hydroxylated α-Al2O3(0001), with 15.3 bridging OH per nm², intact adsorbed SnCl2, coverage 0.73 per nm²
functional: r2SCAN on r2SCAN+rVV10 geometries
shift of the vacuum level by the adsorbate (relative to the adsorbate-free surface): 1.25 eV

HfO2(001) (monoclinic, hydroxylated, bridging OH at 7.6 nm⁻²), intact adsorbed iPrOH, at a coverage of 0.95/nm²
functional: r2SCAN on r2SCAN+rVV10 geometries
shift of the vacuum level by the adsorbate (relative to the adsorbate-free surface): -0.69 eV

hydroxylated anatase TiO2(001) surface (4.7 terminal OH/nm²), intact adsorbed Hf(NMe2)4, at a coverage of 0.78/nm²
functional: r2SCAN on r2SCAN+rVV10 geometries
remark: the real surface's full reconstruction is left out; at best metastable, as a reacted form is lower
shift of the vacuum level by the adsorbate (relative to the adsorbate-free surface): -0.94 eV

pristine β-Si3N4(0001), adsorbed product of the step WF5* → WF4* + F* (earlier: WF6 dissociates at its bond to F), at a coverage of 0.67/nm²
functional: r2SCAN on r2SCAN+rVV10 geometries
remark: the surface is metastable, as it has a lower form; the product may have lower forms
shift of the vacuum level by the adsorbate (relative to the adsorbate-free surface): 0.72 eV

low-cristobalite SiO2 (101) facet terminated by single silanols at 4.9/nm², adsorbed product of the step O-Sb(OEt)2* + Sb(SiMe3)3 → O-Sb(OEt)(Sb(SiMe3)2)* + SiMe3(OEt) (earlier: Sb(OEt)3 binds at O-H and loses OEt as EtOH), at a coverage of 0.61/nm²
functional: r2SCAN on r2SCAN+rVV10 geometries
remark: the product may have lower forms
shift of the vacuum level by the adsorbate (relative to the adsorbate-free surface): -0.90 eV